Simulation summary

1. amorphous InGaZnO4 of low density (5.24 g/cm³), H atom (neighbours Zn at 1.76 Å (which has 4 O); nearest O at 2.39 and 2.56 Å) with the most spin in its sphere at interstitial H (charge 0; as H on metal; nearest metals Zn at 1.8 Å, Ga at 3.1 Å, Zn at 3.2 Å, In at 3.2 Å and In at 3.3 Å): LAK on r2SCAN geometries (remark: a learned potential made the glass; this form is never the stable one in HSE06) site-projected s spin magnetisation (PAW sphere) 0.274 electrons